Ta3Hg2Se6 (P3m1) by r2SCAN+rVV10 → volume 23.2 Å³/atom
Ti16Sc15N32 (P-4m2) by r2SCAN → elastic shear modulus 184 GPa, Young's modulus 442 GPa
Mg2LaLi (Cmcm) by r2SCAN → formation energy per atom -0.04 eV/atom
B2P2H10 (P1) by HSE06 → calculated band-gap energy 6.47 eV
Ga3Si6P3N16 (P1) by r2SCAN → formation energy per atom -0.91 eV/atom
BiPb3InHg(21-30) (P-6) by LDA → E_surf 0.44 J m⁻²
AlB2 (I41/amd) by r2SCAN → volume 8.3 Å³/atom
Mg2TiO3 (P31m) by r2SCAN → net spin moment 0.00 μ_B/atom
Mg5SrP4 (P-3m1) by r2SCAN → mass per unit volume 2.61 g cm⁻³, decomposition energy ΔE_d (compound minus competing phases) 26 meV/atom, cohesive energy E_c 3.36 eV/atom
Mg2ZnGa4 (I4/mmm) by r2SCAN, for the best-conducting or the mean polarisation → lowest plasmon energy (best-conducting or mean polarization) 13.53 eV
Sn3Sb2Te2 (R-3m) by r2SCAN → bandwidth of hyperbolic dispersion 0.00 eV, C* 2, lightness in CIE L*a*b* colour space 88, a* 0.00, b* value -2, minimum plasma energy over polarizations 5.40 eV
SnSr3I2 (C2/c) by r2SCAN+rVV10 → lattice thermal conductivity along the most conductive direction at 300 K (BTE, r2SCAN) 1.10 W m-1 K-1
Mo4La5O16 (P1) by r2SCAN+U → mass per unit volume 6.64 g cm⁻³, decomposition energy ΔE_d (compound minus competing phases) 19 meV/atom
MgTm5CaS8(210) (P42/mmc) by r2SCAN → E_surf 0.85 J m⁻²
Ba2Ta5O9 (P4/mmm) by r2SCAN → bulk elastic modulus 208 GPa
Ta2ScCN2 (R-3m) by revTPSS → volume 10.8 Å³/atom
Ta4TiN6(11-20) (P6322) by PBEsol → E_surf 2.51 J m⁻²
NbTa2B3O12 (I41/amd) by r2SCAN → formation energy per atom -2.89 eV/atom
SnAs2Te4 (R-3m) by r2SCAN+rVV10 → mass per unit volume 6.35 g cm⁻³, cohesive energy E_c 2.86 eV/atom
C49 HfSi2 (Cmcm), spin-orbit: if heavy by the Boltzmann equation for a metal (r2SCAN, scaled by Ziman's formula, with PBEsol's spin-orbit correction) → ρ_ph(77 K) from Ziman's formula (r2SCAN, with any SOC correction) 1.93 uOhm cm
PdMn2O6 (Pnnm) by PBEsol+DMFT at 600 K with no U on the anions, paramagnetic, at long wavelengths → long-wavelength index of refraction from dynamical mean-field theory 3.73
Sc3SbTe2 (Immm) by r2SCAN+rVV10 → elastic shear modulus 38 GPa, Young's modulus 96 GPa
MoLaO3 (Cmcm) by r2SCAN+U → volume 13.3 Å³/atom
MoBaO3 (P4/mmm) by r2SCAN+U, at 300 K with vibrations → atomic volume at 300 K with phonon contributions (r2SCAN+U) 13.75 Å³/atom